Simulation summary

Experiment gives unstrained KNbO3 (Amm2) an electronic permittivity of 4.5 (single crystal, at 1060 nm, square of refractive index at 1.06 um). Calculations on rhombohedral potassium niobate (space group R3m) ([0001] axis strained uniaxially by -2%) with GGA-PBE yield a lowest optical phonon frequency at Γ (imaginary shown as negative) of 171.5 cm^-1 and an average high-frequency dielectric constant of 5.261.

Calculations on praseodymium(III) oxide (space group P-3m1) (under uniaxial strain of +3% in the [1-100] direction, other dimensions fixed) with GGA-PBEsol yield a total magnetic moment per atom of 0.80 Bohr magnetons per atom.

Calculations on Li2Co3F8 (space group R-3m) with DFT-LDA yield a total magnetic moment per atom of 0.69 Bohr magnetons per atom.

Calculations on BaCaTi2O6 (space group P4/mmm) with GGA-PBEsol yield an electron effective mass m* of 0.55 m_0.

Calculations on Mg3CdO4 (space group Pm-3m) (-2% (001) biaxial strain) with BLYP (remark: doubtful) yield a directionally averaged hole effective mass (harmonic mean) of 0.664 m_0.

Calculations on L1₁-ordered PtCu (+2% (0001) biaxial strain) with MS2 yield an electronic DOS in a window of about ±0.2 eV centered on the Fermi energy of 0.513 states/eV per atom and a ⟨v_F⟩ of 6.330 10⁵ m/s.

Calculations on Ti4Nb3Al9 (space group P4/mmm) with WC yield an electronic DOS in a window of about ±0.4 eV centered on the Fermi energy of 0.629 states/eV per atom.

With PBE+D3(BJ), we obtain for TaWS4 (space group P-6m2) a formation energy per atom of -1.04 eV per atom.